Simulation summary

Within r²SCAN+rVV10, Pca2₁ Hf0.5Zr0.5O2:N (3.12% anion-site substitution, 1.56% of O sites vacant for charge compensation) (no applied stress, one quasirandom Hf16Zr16O61N2 supercell, lowest-energy route found for polarity inversion of 32 f.u., path unconstrained) is found to have a volume per cation site at the transition state of 33.59 Å^3 and a computed VBM–CBM gap (at the transition state) of 3.92 eV. Within r²SCAN+rVV10, planar-constrained hexagonal h-ZnO with 50% of the cations replaced by Cd (0 GPa, Zn24Cd24O48 quasirandom supercell, single configuration) is found to have a V per cation of 26.22 Å^3 and a c/a axial ratio of 1.276. Within r²SCAN+rVV10, Ga-substituted wurtzite Al0.75Sc0.25N (8.33% cation-site substitution) (no applied stress, one quasirandom Al32Sc12Ga4N48 supercell, lowest-energy route found for polarity inversion of 48 f.u., path unconstrained) is found to have a volume per cation site at the transition state of 22.88 Å^3, an axial ratio c/a at the transition state of 1.548 and a computed VBM–CBM gap (at the transition state) of 3.17 eV. oxygen-deficient antipolar Pbca HfO2 with cation fractions of 6.25% Al and 6.25% Sc compensated by vacancies at 3.12% of the oxygen positions (0 GPa, Hf28Al2Sc2O62 quasirandom supercell, single configuration) was studied in r²SCAN+rVV10, where its V per cation equals 32.52 Å^3. Mg/Zr co-doped zinc-blende AlN (4.17% Mg and 4.17% Zr, as fractions of cation sites) (0 GPa, Al44Mg2Zr2N48 quasirandom supercell, single configuration) was studied in r²SCAN+rVV10, where its V per cation equals 21.36 Å^3. Within r²SCAN+rVV10, Sc-substituted wurtzite GaN (8.33% cation-site substitution) ((0001) film, +3% epitaxial strain, one Ga44Sc4N48 SQS supercell) is found to have a V per cation of 24.03 Å^3, a c/a axial ratio of 1.542, a u_avg (wurtzite internal parameter) of 0.3869 and a mean of the two in-plane normal stresses (positive in tension) of 11.0 GPa. wurtzite GaN:Zr with 6.25% cation-site substitution and 2.08% of cation sites vacant for charge compensation (0 GPa, Ga44Zr3N48 quasirandom supercell, single configuration) was studied in r²SCAN+rVV10, where its V per cation equals 23.13 Å^3, its c/a axial ratio equals 1.619 and its u_avg (wurtzite internal parameter) equals 0.3811. wurtzite Al0.67Sc0.33N with Si on 2.08% of the cation sites and C on 2.08% of the anion sites (stress-free, one quasi-random Al31Sc16SiCN47 cell) was studied in r²SCAN+rVV10, where its V per cation equals 22.99 Å^3, its c/a axial ratio equals 1.527 and its u_avg (wurtzite internal parameter) equals 0.3962. Within r²SCAN+rVV10, Ce-substituted Pca2₁ ZrO2, 25% of cation sites (0 GPa, Zr24Ce8O64 quasirandom supercell, single configuration) (remark: the polar phase is strongly distorted) is found to have a V per cation of 35.81 Å^3 and a d_polar, anion average, referenced to fluorite sites of 0.208 Å. Within r²SCAN+rVV10, In/Nb co-substituted Pca2₁ HfO2 (In on 3.12% of cation sites, Nb on 3.12% of cation sites) (zero stress, one Hf30InNbO64 SQS supercell, coherent switching, oxygen moving across the cation planes, Pbcm pathway) is found to have a volume per cation site at the transition state of 32.29 Å^3 and a computed VBM–CBM gap (at the transition state) of 3.76 eV. (Mg, Si)-codoped w-GaN with Mg on 25% and Si on 25% of cation sites (no applied stress, one quasirandom Ga24Mg12Si12N48 supercell, lowest-energy route found for polarity inversion of 48 f.u., path unconstrained) was studied in r²SCAN+rVV10, where its volume per cation site at the transition state equals 22.45 Å^3, its axial ratio c/a at the transition state equals 1.631 and its computed VBM–CBM gap (at the transition state) equals 2.04 eV. nonpolar orthorhombic Pbcn Hf0.5Zr0.5O2 co-doped with 6.25% Nb on the cation sublattice and 3.12% N on the anion sublattice (0 GPa, Hf15Zr15Nb2O62N2 quasirandom supercell, single configuration) was studied in r²SCAN+rVV10, where its V per cation equals 36.52 Å^3. Within r²SCAN+rVV10, the tetragonal polymorph of HfO2 (P42/nmc) with 6.25% of its cation sites taken by In and 6.25% by Ta (0 GPa, Hf28In2Ta2O64 quasirandom supercell, single configuration) is found to have a V per cation of 33.24 Å^3. Within r²SCAN+rVV10, Hf0.5Zr0.5O2 (polar orthorhombic Pca2₁) doped with Y on 6.25% of the cation sublattice and charge-balanced by vacancies on 1.56% of O sites ((001) epitaxial film, -2% biaxial strain, alloy modeled by one Hf15Zr15Y2O63 SQS, polarization reversal of 32 formula units along the lowest path found without constraints) is found to have a volume per cation site at the transition state of 33.09 Å^3 and a computed VBM–CBM gap (at the transition state) of 4.02 eV. Within r²SCAN+rVV10, tetragonal (P42/nmc) Hf0.5Zr0.5O2 with La on 12.5% of the cation sites and compensating vacancies on 3.12% of the O sites (clamped to the polar phase's (111) plane at -2% biaxial strain, in its own lowest orientation, one quasi-random Hf14Zr14La4O62 cell) (remark: the tetragonal cell is distorted, and is tetragonal only on average) is found to have a V per cation of 34.29 Å^3 and a mean of the two in-plane normal stresses (positive in tension) of -2.9 GPa. antipolar orthorhombic (Pbca) Hf0.5Zr0.5O2 with Sn on 37.5% of the cation sites (stress-free, one quasi-random Sn12Hf10Zr10O64 cell) was studied in r²SCAN+rVV10, where its V per cation equals 33.02 Å^3. zb-ZnO:Sr with Sr on 4.17% of cation sites (0 GPa, Zn46Sr2O48 quasirandom supercell, single configuration) was studied in r²SCAN+rVV10, where its V per cation equals 23.92 Å^3. HfO2 (polar orthorhombic Pca2₁) doped with Sc on 12.5% of the cation sublattice and charge-balanced by vacancies on 3.12% of O sites (zero stress, one Hf28Sc4O62 SQS supercell, coherent switching, oxygen moving across the cation planes, Pbcm pathway) was studied in r²SCAN+rVV10, where its volume per cation site at the transition state equals 32.64 Å^3 and its computed VBM–CBM gap (at the transition state) equals 4.11 eV. the tetragonal polymorph of Hf0.5Zr0.5O2 (P42/nmc) with 3.12% of its cation sites taken by Gd and 3.12% by Ta (0 GPa, Hf15Zr15GdTaO64 quasirandom supercell, single configuration) was studied in r²SCAN+rVV10, where its V per cation equals 33.46 Å^3. Within r²SCAN+rVV10, planar-constrained hexagonal h-GaN with 4.17% of the cations replaced by Sb (0 GPa, Ga46Sb2N48 quasirandom supercell, single configuration) is found to have a V per cation of 23.08 Å^3 and a c/a axial ratio of 1.482. aluminum-doped tetragonal HfO2 (space group P42/nmc) with Al on 12.5% of its cation sites and compensating vacancies on 3.12% of its O sites (0 GPa, Hf28Al4O62 quasirandom supercell, single configuration) was studied in r²SCAN+rVV10 (remark: the tetragonal cell is distorted, and is tetragonal only on average), where its V per cation equals 32.81 Å^3. the tetragonal P42/nmc phase of HfO2 with 3.12% of the O sublattice left vacant without charge compensation (coherent with the polar phase's (001) plane at 0% biaxial strain, in its own energetically preferred orientation, Hf32O62 simulation cell) was studied in r²SCAN+rVV10, where its V per cation equals 33.03 Å^3 and its mean of the two in-plane normal stresses (positive in tension) equals 0.9 GPa. Within r²SCAN+rVV10, polar orthorhombic (Pca2_1) HfO2, Al on 6.25% of cation sites, Y on 6.25% of cation sites, compensating O vacancies on 3.12% of O sites (0 GPa, Hf28Al2Y2O62 quasirandom supercell, single configuration) (remark: the polar phase is strongly distorted) is found to have a V per cation of 33.14 Å^3 and a d_polar, anion average, referenced to fluorite sites of 0.155 Å. Within r²SCAN+rVV10, antipolar orthorhombic (Pbca) ZrO2 with La on 12.5% of the cation sites and compensating vacancies on 3.12% of the O sites, with the dopants filling adjacent cation planes in turn, normal to the polar phase's b axis (Zr28La4O62 cell at its equilibrium lattice parameters) is found to have a V per cation of 35.02 Å^3.